{"formula": "Rb3GaCr2Cl9", "sg": "P-3m1", "xc": "DFT-HSE06", "maximum magnitude of the atomic-sphere moment μ(Cr) [μ_B]": 3.49}
{"formula": "Fe6CoAl", "sg": "P4/mmm", "xc": "DFT-r2SCAN", "G-modulus [GPa]": 90.2, "modulus of elasticity [GPa]": 231, "lateral contraction ratio ν": 0.28, "ρ [g/cc]": 7.37, "bulk modulus B [GPa]": 174, "universal elastic anisotropy (A_U)": 1.3}
{"formula": "MgVSi2O6", "sg": "C2/c", "xc": "r2SCAN+U", "G-modulus [GPa]": 63.9, "modulus of elasticity [GPa]": 164, "lateral contraction ratio ν": 0.28, "ρ [g/cc]": 3.41, "bulk modulus B [GPa]": 122, "universal elastic anisotropy (A_U)": 0.51}
{"formula": "Sr6NiRh", "sg": "C2/m", "xc": "r2SCAN+rVV10", "free-carrier plasma frequency [eV]": 2.21, "r.m.s. Fermi speed [×10⁵ m/s]": 3.72, "interconnect figure of merit ρλ [×10⁻¹⁶ Ω m²]": 39.8, "minimum plasma energy ħω_p [eV]": 1.90, "Drude plasma energy (maximum over directions) [eV]": 2.65, "product of resistivity and electron mean free path along the most favourable axis [×10⁻¹⁶ Ω m²]": 28.0}
{"formula": "Sr2YBiO6", "sg": "C2/m", "xc": "DFT-HSE06", "calculated energy band gap [eV]": 3.72}
{"formula": "Ba2SrIn2Bi4", "sg": "C2/m", "xc": "r2SCAN+rVV10", "V/N [Å^3/atom]": 36.0}
{"formula": "SrSn4", "sg": "Cmcm", "xc": "DFT-r2SCAN", "44 component of the elastic stiffness tensor in Voigt notation [GPa]": 12.0, "55 component of the elastic stiffness tensor in Voigt notation [GPa]": 20.7, "66 component of the elastic stiffness tensor in Voigt notation [GPa]": 22.3}
{"formula": "Mg2GaGe", "sg": "P21/m", "xc": "DFT-r2SCAN", "number of 4s electrons per gallium atom in filled states": 1.4, "centre of gravity of the occupied Ga 4s states with respect to the Fermi energy [eV]": -6.61, "number of 4p electrons per gallium atom in filled states": 3.0, "centre of gravity of the occupied Ga 4p states with respect to the Fermi energy [eV]": -3.17, "number of 4s electrons per germanium atom in filled states": 1.5, "centre of gravity of the occupied Ge 4s states with respect to the Fermi energy [eV]": -8.93}
{"formula": "Sr2Pd3O8", "sg": "C2/m", "xc": "DFT-HSE06", "calculated minimum direct energy gap [eV]": 2.67, "bandgap calculated with spin–orbit coupling (SOC) [eV]": 2.60}
{"formula": "Cs4KAt5", "sg": "I4/mmm", "xc": "r2SCAN+rVV10", "calculated energy band gap [eV]": 3.57}
{"formula": "HfCu6Si2", "sg": "P4/mmm", "xc": "DFT-r2SCAN", "density of states at the Fermi level with spin-orbit coupling [per eV per atom]": 0.33, "atomisation energy per atom including spin-orbit effects [eV/atom]": 4.51}
{"formula": "YCoNiSi2", "sg": "I-4m2", "xc": "DFT-r2SCAN", "11 component of the elastic stiffness tensor in Voigt notation [GPa]": 265, "12 component of the elastic stiffness tensor in Voigt notation [GPa]": 63.5, "13 component of the elastic stiffness tensor in Voigt notation [GPa]": 96.2, "33 component of the elastic stiffness tensor in Voigt notation [GPa]": 252, "44 component of the elastic stiffness tensor in Voigt notation [GPa]": 105, "66 component of the elastic stiffness tensor in Voigt notation [GPa]": 92.4}